First-principles data

Crystal  Symmetry  Method  Calculated minimum direct band gap [eV]  Calculated band gap including spin-orbit coupling [eV]  Volumetric mass density [g/cm³]  Energy above the convex hull of competing phases [meV atom⁻¹]
YTiRuO6  C2/m  HSE06 hybrid DFT  2.76  2.71  5.10  1